{"formula": "Sc3CoNi2", "sg": "P4/mmm, tetragonal", "xc": "HSE06", "total magnetic moment per atom [μB/atom]": 0.28}